DFT results

Task: estimate the DFT-r2SCAN result for an indium-on-cadmium substitution in CdBi2 (I4_122) (1 in 8).
Answer: ΔE_sub -0.07 eV